First-principles data

crystal, space group, method, result
silicon dicarbodiimide, P-4n2, rev-vdW-DF2, ρ 1.55 g/cc
BeYC5, Amm2, DFT-r2SCAN, ρ 3.67 g/cc; formation energy ΔEcp relative to the most competing phases 259 meV/atom; atomization energy per atom 6.55 eV/atom; DOS(EF) 0.16 per eV per atom